Simulation summary

1. RbAgO2 (Cmcm): r2SCAN meta-GGA volume 21.2 Å³/atom
2. AuAsTe (Pca21), neutral Au antisite on the As site, 24-atom supercell: HSE06+D3(BJ) theoretical gap between filled and empty levels 0.000 eV
3. Ni3P (P1), O-on-P substitution, substituted fraction x = 1/8: r2SCAN meta-GGA lattice constant a 4.322 Å, lattice constant b 6.605 Å, lattice constant c 6.626 Å, mean distance from the doped site to its 9 nearest neighbours 2.363 Å, change in volume per atom -0.485 %
4. Hf2Zr2TiSe10 (P3m1), neutral Ti antisite on the Hf site (site 1 of 2), 45-atom supercell: sX-LDA theoretical widest gap near the Fermi level 0.494 eV, theoretical gap between filled and empty levels 0.494 eV
5. RhCo3 (P4/mmm), (110) face, thickness t = 5.4 Å: DFT-LDA (remark: doubtful: it includes the strain energy of another functional's geometry) surface energy 3.28 J/m2
6. YPdBi2 (P4/nmm): vdW-DF3-opt2 theoretical band gap 0.00 eV
7. HfGeSi2O8 (Immm), neutral missing O atom (next to 1 Ge, 1 Hf and 1 Si), 36-atom cell, chemical potentials of the pure elements: MACE-MPA-0 (machine-learned potential) formation energy 4.80 eV
8. YNiSiN (P4/nmm), (100) face, thickness t = 3.6 Å: mBEEF (remark: doubtful: it includes the strain energy of another functional's geometry) surface energy 1.51 J/m2